DFT results

According to GGA-PBEsol, vacancy-ordered double perovskite cesium hexabromostannate(111) (space group Fm-3m, No. 225) (6.2 Å slab) has a VBM depth below vacuum of 6.3 eV. According to rVV10, a 2D slab of Mo3S4Se6W2 (space group Cm, No. 8) (2L) (remark: doubtful) has a VBM depth below vacuum of 5.3 eV.